Simulation summary

Q: What does r2SCAN give for an ordered alloy formed by replacing 1 out of every 4 Al atoms with Y in AlN (P6₃mc) (wurtzite structure, neutral Al3YN4 cell of symmetry P3m1, Y fills whole (0001) planes, in tension along [0001], other stresses relaxed)?
A: The volume change (at 1% tensile strain) is 0.5 %, the volume change (at 2.5% tensile strain) is 1.3 %, the volume change (at 5% tensile strain) is 2.8 %, the volume change (at 7.5% tensile strain) is 4.5 %, the volume change (at 10% tensile strain) is 6.3 % and the volume change (at 12.5% tensile strain) is 8.3 %.

Task: estimate the r2SCAN result for Si (Fd3̄m) (in uniaxial strain normal to (100), lateral lattice held).
Answer: volume change (at 1.2% tensile strain) 1.2 %, volume change (at 3% tensile strain) 3.0 %, volume change (at 6% tensile strain) 6.0 %, volume change (at 9% tensile strain) 9.0 %, volume change (at 12% tensile strain) 12.0 % and volume change (at 15% tensile strain) 15.0 %